Simulation summary

## 4H-silicon carbide, carbon monovacancy (V_C), polytype 4H, cubic (k) C lattice site, charge state q = +2
HSE results
remark: from a small supercell, whose images affect the defect strongly; a lower structure may have been missed; this charge state may not be the stable one
distance from the vacant site to Si (the 3 nearest Si): 1.99 Å
distance from the vacant site to Si (the 4th nearest Si): 2.08 Å